## reaction Ir(Me-amd)(CO)2* → Ir(CO)2* + Me-amd* on Ir(111) precovered with 15.5 Zn per nm², 1.61 nm² cell, Me-amd: N,N'-dimethylacetamidinate
optB88-vdW//rev-vdW-DF2 results
remark: the same calculation in rev-vdW-DF2 missed its lab check on clean surfaces' barriers; DFT didn't follow the whole path
energy barrier for the surface reaction from the adsorbed initial state: 0.38 eV
Ea,app (from the gas-phase reactant): -1.04 eV
change in transition-state energy from the clean surface, with both energies relative to the gas: 1.99 eV

## the reaction Hf(CH3O)(MeCp)2* → Hf(MeCp)2* + CH3O* on Hf/N-terminated HfN(100)
RPBE//rev-vdW-DF2 results
energy barrier for the surface reaction from the adsorbed initial state: 0.80 eV